C₈H₁₄CuN₄O₈ (space group P2₁/c) | r²SCAN+rVV10 | net spin moment: 0.03 μB per atom